Simulation summary

transition-state theory on HSE06-D3(BJ)//r2SCAN+rVV10 run on a-SiO2 (4.1 OH/nm²), tricarbonyl(cycloheptatriene)molybdenum adsorbed on a full inhibitor layer of butylphosphonic acid (bound by BuPO3H2 + OH* → PC4H10O3* + H2O; 3.4 per nm²), cell footprint 1.45 nm² (remark: not checked against measurements; one patch of a glass that a learned potential made; the slab has a lower form; with estimated vibrations) finished: molecular desorption activation energy from the local Arrhenius slope at 250 °C = 0.56 eV, log10 of the rate coefficient for molecular desorption in s⁻¹ at 150 °C = 11.3, log10 of the rate coefficient for molecular desorption in s⁻¹ at 250 °C = 12.6